Computed values

V10Ge7 [P-31m]; DFT (r2SCAN); bulk modulus B0 125 GPa
scheelite-type NaTcO4 [I41/a]; DFT (r2SCAN); electron occupation of the 4d subshell per technetium atom 4.2; Tc 4d-band center vs. VBM (occupied states) -4.31 eV; electron occupation of the 2p subshell per oxygen atom 4.7; O 2p-band center vs. VBM (occupied states) -1.93 eV
Ba8In8O19 [#8]; DFT (r2SCAN); elastic constant C44 42.4 GPa; elastic constant C55 51.6 GPa; elastic constant C66 46.1 GPa; elastic constant C15 3.3 GPa; elastic constant C25 -8.0 GPa; elastic constant C35 2.5 GPa
LaCoO3 [C2/c]; r2SCAN+U shifted to the HSE06 gap; photon energy at which the direct absorption coefficient reaches 1 μm⁻¹ 4.06 eV; calculated blueshift of the absorption onset from the bandgap 0.42 eV; photon energy at which the direct absorption coefficient reaches 10 μm⁻¹ 4.40 eV; linear absorption coefficient (direct transitions, 589 nm) 0.00 per μm; maximum theoretical PV efficiency for a 0.5-micrometer-thick absorber (direct absorption only) 0.0 %
C4H10N4Si [P21]; r2SCAN+rVV10 shifted to the HSE06 gap; photon energy at which the direct absorption coefficient reaches 1 μm⁻¹ 6.85 eV; calculated blueshift of the absorption onset from the bandgap 0.01 eV; photon energy at which the direct absorption coefficient reaches 10 μm⁻¹ 6.98 eV; linear absorption coefficient (direct transitions, 589 nm) 0.00 per μm; maximum theoretical PV efficiency for a 0.5-micrometer-thick absorber (direct absorption only) 0.0 %
Sr2ZnRhO5 [#36]; r2SCAN shifted to the HSE06 gap; photon energy at which the direct absorption coefficient reaches 10 μm⁻¹ 1.56 eV; maximum theoretical PV efficiency for a 0.5-micrometer-thick absorber (direct absorption only) 28.0 %
SrNiRhSb2 [#129]; DFT (r2SCAN); enthalpy of formation -0.69 eV atom⁻¹
ScZr2Zn6 [P6/mmm]; DFT (r2SCAN); mean Bader atomic volume of scandium 11.9 Å3; mean Bader atomic volume of zirconium 15.8 Å3; mean Bader atomic volume of zinc 18.3 Å3
Mg4Ir7As6 [#229]; DFT (r2SCAN); Ir 5d projected DOS at the Fermi level (states/eV per Ir atom) 0.48; As 4s projected DOS at the Fermi level (states/eV per As atom) 0.072; As 4p projected DOS at the Fermi level (states/eV per As atom) 0.20
ZrAu6In [#25]; DFT (r2SCAN); enthalpy of formation -0.31 eV atom⁻¹
KCaBr3 [#63]; r2SCAN+rVV10; mean net atomic charge of K from Bader analysis 0.85 e; mean net atomic charge of Ca from Bader analysis 1.56 e; mean net atomic charge of Br from Bader analysis -0.81 e
ZrPdZn [#189]; DFT (r2SCAN); enthalpy of formation -0.60 eV atom⁻¹
TlBaTeBr [R-3m]; r2SCAN+rVV10; distance between the nearest barium and bromine atoms 3.20 Å; distance between the nearest thallium and tellurium atoms 3.33 Å
Ba2AcPaAs4 [#10]; r2SCAN+rVV10; electron effective mass me* at 2° to [101] 0.34 m0; electron effective mass me* along the b direction 0.36 m0; electron effective mass me* at 4° to [10−1] 0.96 m0
SrPd3Si2 [C2/m]; hybrid DFT (HSE06); calculated band gap 0.00 eV
CsLiCoBr4 [P21/m]; r2SCAN+U+rVV10; distance to the convex hull 43 meV atom⁻¹; theoretical density 4.01 g/cm³
La5BiTe5 [#12]; r2SCAN+rVV10; La 5d projected DOS at the Fermi level (states/eV per La atom) 0.63; La 4f projected DOS at the Fermi level (states/eV per La atom) 0.10; Bi 6s projected DOS at the Fermi level (states/eV per Bi atom) 0.002; Bi 6p projected DOS at the Fermi level (states/eV per Bi atom) 0.076; Te 5s projected DOS at the Fermi level (states/eV per Te atom) 0.001; Te 5p projected DOS at the Fermi level (states/eV per Te atom) 0.049
Tl2CaHfO6 [R3]; DFT (r2SCAN); V/N 14.0 Å³/atom
Sr2AmSbO6 [#14]; hybrid DFT (HSE06); calculated band gap 3.00 eV
YPdSi [Pmmn]; DFT (r2SCAN); Y 4d projected DOS at the Fermi level (states/eV per Y atom) 0.36; Pd 4d projected DOS at the Fermi level (states/eV per Pd atom) 0.16; Si 3p projected DOS at the Fermi level (states/eV per Si atom) 0.28
CsCdRhBr6 [#149]; r2SCAN+rVV10; distance between the nearest rhodium and bromine atoms 2.49 Å; distance between the nearest cadmium and bromine atoms 2.76 Å; distance between the nearest cesium and bromine atoms 3.55 Å
Pt5Al2Ge [#55]; DFT (r2SCAN); reflectance at 450 nm 50 %; reflectance at 550 nm 55 %; reflectance at 633 nm 56 %; reflectance at 650 nm 57 %
FrYSe2 [#166]; r2SCAN+rVV10; mean net atomic charge of Fr from Bader analysis 0.78 e; mean net atomic charge of Y from Bader analysis 1.98 e; mean net atomic charge of Se from Bader analysis -1.38 e
YCoP [P63/mmc]; DFT (r2SCAN); distance between the nearest cobalt and phosphorus atoms 2.19 Å; distance between the nearest yttrium and cobalt atoms 2.99 Å
Ca2Ni3Cu4 [#69]; DFT (r2SCAN); interband ε2 at 0.5 eV 83; interband ε2 at 0.75 eV 55; interband ε2 at 1 eV 36; interband ε2 at 1.25 eV 29; interband ε2 at 1.5 eV 26; interband ε2 at 2 eV 16
YGe3 [#63]; DFT (r2SCAN); elastic constant C44 58.3 GPa; elastic constant C55 72.5 GPa; elastic constant C66 54.8 GPa
MoCr2PtN [#123]; DFT (r2SCAN); magnetic moment per atom 0.00 μB/atom
Sc3Ag2Zn4 [#12]; DFT (r2SCAN); interband ε2 at 3 eV 7.6; interband ε2 at 5 eV 8.8
PbGe(PO4)2 [C2/c]; DFT (r2SCAN); EFG tensor eigenvalue Vzz for Pb 3.34 ×10²¹ V/m²; ηQ(Pb) 0.27; EFG tensor eigenvalue Vzz for Ge -3.22 ×10²¹ V/m²; ηQ(Ge) 0.55; Ge quadrupolar coupling constant CQ (absolute value) 15.3 MHz; highest Ge NQR frequency 2.48 MHz
Rb2Tl2GeO4 [P21/m]; hybrid DFT (HSE06); calculated band gap 2.44 eV
BaGeWO6 [#163]; r2SCAN + spin-orbit coupling; valence-band spin-splitting energy 0.00 meV; α (VB spin splitting) 0.00 eV Å; spin splitting of the conduction band 0.00 meV; spin-splitting coefficient αCB 0.00 eV Å
Ba2ZnTeSe5 [#36]; r2SCAN+rVV10; V/N 28.8 Å³/atom